Calculated properties

[GGA-PBEsol] A15 Mo₃Sn in Pm-3n, Mg_{Mo}, 1 in 24: substitution energy E_sub = 0.87 eV
[HSE06+D3(BJ)] Hf₂ZrSn₂Se₁₀ in P-1, S_{Se} (next to 1 Hf and 2 Sn), 1 in 20 (remark: doubtful: it includes the strain energy of another functional's geometry): substitution energy E_sub = -0.26 eV
[GGA-PBEsol] A15 Mo₃Ge, Pd_{Ge}, 1 in 8: substitution energy E_sub = 0.74 eV
[MACE-MPA-0 (machine-learned potential)] Fe₃Co₂Pt₃Ni₄ in Pm, Pd_{Ni} (next to 4 Fe, 5 Ni and 3 Pt), 1 in 8: substitution energy E_sub = 0.09 eV
[PET-OMat-S (machine-learned potential)] CoCu₃Al₄ in P4/mmm, Si_{Al} (next to 6 Al and 8 Cu), 1 in 16 (remark: doubtful: it relaxed to a cell whose proportions differ from the given one's by over 8%): substitution energy E_sub = 1.02 eV
[r²SCAN+D3(BJ)] CdInAlSe4 in I-4, Cl substituting for Se, 1 in 20 (remark: doubtful: it includes the strain energy of another functional's geometry): substitution energy E_sub = 0.37 eV
[MACE-MPA-0 (machine-learned potential)] CaSnF₆ in Fm-3m, In_{Sn}, 1 in 4: substitution energy E_sub = 2.69 eV
[r²SCAN] Hf₂AlGe₄ in P-4m2, Mo_{Hf}, 1 in 8: substitution energy E_sub = 1.59 eV
[PET-OMat-S (machine-learned potential)] ZrIrSn in P-62c, Pt_{Ir} (10-fold site), 1 in 12: substitution energy E_sub = -0.52 eV
[PET-MAD-S 1.6 (machine-learned potential)] ordered AlAs₀.₅Sb₀.₅ in Cm, Bi_{Sb} (site 1 of 3), 1 in 8: substitution energy E_sub = 0.51 eV
[LDA] Ti6Al7 in R-3m, Ge substituting for Al (6-fold site), 1 in 28 (remark: doubtful: it includes the strain energy of another functional's geometry): substitution energy E_sub = 0.18 eV
[r²SCAN] Sr3Au2Al7 in C2/m, Sn substituting for Al (7-fold site), 1 in 21: substitution energy E_sub = -0.10 eV
[GGA-PBEsol] Ti₂PtPdGa₂ in P-6m2, Ge_{Ga} (next to 3 Pd, 2 Pt and 6 Ti), 1 in 12: substitution energy E_sub = 0.08 eV
[MS1] Fe₅Ni₄ in I4/mmm, Ru_{Fe} (next to 4 Fe and 8 Ni), 1 in 15 (remark: doubtful: it includes the strain energy of another functional's geometry): substitution energy E_sub = 0.51 eV
[r²SCAN] PdAuO₂ in P6₃/mmc, In_{Au}, 1 in 8: substitution energy E_sub = -1.11 eV
[LDA] Sb₂STe₂ in R-3m, As_{Sb}, 1 in 14 (remark: doubtful: it includes the strain energy of another functional's geometry): substitution energy E_sub = 0.44 eV